First-principles data

crystal	space group	case	theory	remark	result
a-InGaZnO (In:Ga:Zn = 10:1:1)	-	O atom (bonded to 4 In; 3.56 Å from the defect) at interstitial H (charge -1; as H on metal; nearest metals In at 1.9 Å, In at 2.3 Å, In at 2.9 Å, Ga at 3.1 Å and Ga at 3.4 Å)	LAK on r2SCAN geometries	such values missed their lab check; a learned potential made the glass; usually not the lowest form at this charge	quadrupole coupling C_Q of ¹⁷O 1.68 MHz
the aqueous cleavage of the Si-H bond of Si(OH)3-H by water	-	3 further explicit waters, in pure water, an alternative to the lowest path found, associative path	LC-ωPBE-D3(BJ)/SMD//B3LYP-D4	this method missed its lab check	Gibbs energy barrier at 25 °C (largest rise from the reactants or any minimum reached first) 107.8 kJ/mol
gas-phase dissociation TiCl3(OiPr) → TiCl2(OiPr) + Cl	-	-	r2SCAN-D4//ωB97X-D3(BJ)	not checked against measurements	bond dissociation energy at 0 K 4.31 eV
zinc-blende BP	F-43m	La on B's site, neutral, La relaxed off the site	DFT-PBEsol	from a small supercell, whose images affect the defect strongly; the force constants are rough	on-site force constant of La (softest direction) 8.8 eV/Å²; on-site force constant of La (intermediate direction) 18.9 eV/Å²; on-site force constant of La (stiffest direction) 21.6 eV/Å²
a-InGaZnO (In:Ga:Zn = 4:2:3)	-	O atom (bonded to 3 In and 1 Ga; 3.19 Å from the defect) at an O vacancy (charge 0; the missing O was bonded to 2 In and 1 Ga; nearest metals Ga at 1.4 Å, In at 1.8 Å, In at 2.3 Å, Zn at 2.7 Å and Zn at 3.4 Å)	DFT-r2SCAN	not checked against measurements; a learned potential made the glass; with the core hole its sign may differ	initial-state O 1s binding-energy shift (relative to its element's mean in the defect-free film) 0.57 eV; initial-state O 1s binding-energy shift (relative to the same atom without the defect) -0.24 eV
amorphous HfO2 with 6.7×10¹⁴ OH/cm²	-	bis(cyclopentadienyl)dimethylhafnium adsorbed on a full inhibitor layer of butanethiol (bound by BuSH + OH* → C4H9S* + H2O; 3.3 per nm²), 1.19 nm² surface unit cell	transition-state theory on ωB97M-V//r2SCAN+rVV10	not checked against measurements; one patch of a glass that a learned potential made; with estimated vibrations	Arrhenius activation energy of molecular desorption (250 °C) 0.75 eV; log10 of the rate constant of molecular desorption in s⁻¹ (150 °C) 8.8; log10 of the rate constant of molecular desorption in s⁻¹ (250 °C) 10.5; log10 of the rate constant of molecular desorption in s⁻¹ (350 °C) 11.7
Pb2ZrTiO6	R3m	tin atom occupying a titanium lattice site	DD-RSH-CAM	-	transition level above valence band (+1/0) 0.15 eV; transition level below conduction band (+1/0) 4.24 eV
MoCl4 + H2 → MoH2Cl4 (gas phase, oxidative addition)	-	-	transition-state theory with Eckart tunneling on r2SCAN-D4//ωB97X-D3(BJ)	the same calculation in ωB97M-V missed its lab check on rates; part of the path wasn't followed, so the barrier may be higher; needs a change of spin, so may be far slower; may be far slower at low pressure	log10 of the rate constant in cm³ molecule⁻¹ s⁻¹ (100 °C, singlet path, high-pressure limit) -38.0; log10 of the rate constant in cm³ molecule⁻¹ s⁻¹ (200 °C, singlet path, high-pressure limit) -32.5; log10 of the rate constant in cm³ molecule⁻¹ s⁻¹ (300 °C, singlet path, high-pressure limit) -28.9; log10 of the rate constant in cm³ molecule⁻¹ s⁻¹ (400 °C, singlet path, high-pressure limit) -26.3
gas-phase ion-pair formation e⁻ + MoCp2Cl → MoCp2⁺ + Cl⁻ + e⁻	-	-	ωB97M-V//ωB97X-D3(BJ)	not checked against measurements	thermochemical threshold energy at 0 K 5.77 eV
Al–Cp bond cleavage in CpAl(N(CH3)2)2* yielding Al(N(CH3)2)2* and surface-bound Cp on the Al/Co termination of CoAl(110)	-	-	harmonic transition-state theory on r2SCAN+rVV10//rev-vdW-DF2	the same calculation in rev-vdW-DF2 missed its lab check on barriers; the energy of spin polarization is rev-vdW-DF2's; the slab's lower magnetic state isn't used	log10 of the backward rate constant in s⁻¹ (300 °C, per site at unit coverages) 9.9; log10 of the reaction probability per collision from the gas (300 °C) 0.0
gas-phase dissociation InMe(acac) → In(acac) + CH3	-	acac: acetylacetonato	B2GP-PLYP-D3(BJ)//ωB97X-D3(BJ)	not checked against measurements	bond dissociation energy at 0 K 0.61 eV
4H-SiC	-	complex of an oxygen atom occupying a carbon lattice site and a vacancy on the carbon sublattice, lowest formation energy configuration for each q	DFT-r2SCAN	not checked against measurements	lowest principal value of the elastic dipole (positive if it expands the crystal) (charge +2, Fermi level at the valence band top) -15.6 eV; middle principal value of the elastic dipole (positive if it expands the crystal) (charge +2, Fermi level at the valence band top) -6.2 eV; highest principal value of the elastic dipole (positive if it expands the crystal) (charge +2, Fermi level at the valence band top) 15.9 eV